{"compound": "lithium titanium iodide Li2TiI6", "space_group": "R-3", "method": "rev-vdW-DF2", "remark": "doubtful: it includes the strain energy of another functional's geometry", "formation energy [eV per atom]": -1.26}
{"compound": "RbAlGeBr6", "space_group": "P312", "method": "DFT-PBEsol", "formation energy [eV per atom]": -1.22}